First-principles data

[r2SCAN] Pd2La2Mg3(100) (C2/m), t_film = 9.6 Å: surface formation energy = 1.03 J m⁻²
[PBEsol] ZnNiCaSr(11-20) (R3m), t_film = 6.3 Å: surface formation energy = 0.79 J m⁻²
[MACE-MPA-0 (machine-learned potential)] Cu2AgPt(100) (I4/mmm), t_film = 8.0 Å: surface formation energy = 1.19 J m⁻²
[SOGGA] Al5Co6Ti(010) (Cmmm), t_film = 12.0 Å (remark: doubtful: it includes the strain energy of another functional's geometry): surface formation energy = 2.37 J m⁻²
[r2SCAN] FeTeO3F(001) (P21/c), t_film = 18.5 Å (remark: not the ground state): surface formation energy = 1.30 J m⁻²
[HSE06] ZnMgSr(11-20) (P-6m2), t_film = 9.6 Å (remark: doubtful: it includes the strain energy of another functional's geometry): surface formation energy = 0.67 J m⁻²
[HSE12s+SOC] ordered IrIn0.5Ga0.5(110) (P4/mmm), t_film = 6.3 Å (remark: doubtful: it includes the strain energy of another functional's geometry): surface formation energy = 1.80 J m⁻²
[MS1] Ni2Si(100) (P4/nmm), t_film = 11.9 Å (remark: doubtful: it includes the strain energy of another functional's geometry): surface formation energy = 2.07 J m⁻²